Simulation summary

stannite Cu2CdSiTe4 (I-42m), +1.5% biaxial strain in the (001) plane; DFT (PBEsol); E_strain: 2.380 meV/atom; average in-plane normal stress (+ tensile, − compressive): 0.919 GPa
Cs3ClI2 (P-3m1); MACE-MPA-0 (machine-learned potential); atomic volume: 53.7 Å³ per atom
LaY2Cu (P4mm); r2SCAN+SOC; atomic volume: 28.7 Å³ per atom
Ba₂AgAuO₄ (C2/m); rev-vdW-DF2; atomic volume: 18.6 Å³ per atom
ScSbO₄ (Cmmm), -1.6% uniaxial strain along [010]; SCAN; computed E_g (direct): 2.160 eV
Sn₃Zn₃Te₅Se (Cm); r2SCAN+rVV10; calculated density: 5.564 g/cm^3; mean nearest-neighbour (NN) spacing: 2.642 Å; length of lattice vector a: 7.250 Å; b: 12.56 Å; lattice parameter c: 8.663 Å; conventional unit-cell parameter β: 106.1 degrees
RbMoTeO₆ (P312), -0.5% uniaxial strain along [0001]; DFT (r2SCAN); density of states N(E) averaged over approximately E_F ± 0.2 eV: 0.206 states/eV per atom
AgCuZnGeTe₄ (I4̄); HSE12s (remark: doubtful); computed E_g (direct): 0.532 eV
KNa₂TlBrCl₃ (Pm), -3% biaxial strain in the (001) plane; CAM-B3LYP; lowest q = 0 optical phonon frequency ν_opt (minus sign if imaginary): 47.73 1/cm
YSc2AlN4 (R-3m), at 6 GPa; DFT (PBEsol) (remark: without LO-TO splitting); maximum zone-center phonon frequency (no LO-TO splitting): 683 1/cm
Sc₃NiAu₂ (P4/mmm); hybrid DFT (HSE06) (remark: doubtful: it includes the strain energy of another functional's geometry); formation energy: -0.71 eV per atom
CoInO₄ (P2₁/c), on the lattice of IrInO4; DFT (LDA); density of states N(E) averaged over approximately E_F ± 0.4 eV: 0.643 states/eV per atom; spin polarization P close to the Fermi level: -57.62 %; largest atomic spin magnetic moment: 0.996 μB
rock-salt MgSe (Fm3̄m); HSE06+BSE; index of refraction at 589 nm (excitons included): 2.773 [observed: refractive index 2.44 (rock salt, at 589 nm)]
CaLaIn₄ (Imm2), -3% uniaxial strain along [100], other dimensions held; DFT (PBEsol); lowest q = 0 optical phonon frequency ν_opt (minus sign if imaginary): 36.77 1/cm
Bi₂SnSe₅ (P1); r2SCAN+D3(BJ); shear modulus (VRH average): 5.59 GPa; VRH-averaged elastic modulus E: 14.82 GPa; Poisson's ratio (Voigt–Reuss–Hill average): 0.325
YZnSn2 (P4/nmm); hybrid DFT (HSE06) (remark: without LO-TO splitting); maximum zone-center phonon frequency (no LO-TO splitting): 182 1/cm